Formula & Space group & Functional & Calculated band gap [eV] \\
\hline
Sc₅NO₅ & C2/m & HISS & 0.00 \\